GaS (R$\bar{3}$m, no. 166), substitutional scandium on the gallium site, 1 out of 14 by MACE-MPA-0+D3(BJ) (machine-learned potential) => substitution energy -1.02 eV
CuAl2-type Ta$_2$Ni, substitutional indium on the nickel site, 1 out of 8 by r2SCAN+rVV10 => substitution energy 2.20 eV
karrooite (MgTi$_2$O$_5$) (Cmcm, no. 63), substitutional germanium on the magnesium site, 1 out of 6 by r2SCAN+D3(BJ)-ATM => substitution energy 5.41 eV
TaPd (P4/nmm, no. 129), substitutional lead on the palladium site, 1 out of 16 by r2SCAN+rVV10 => substitution energy 2.19 eV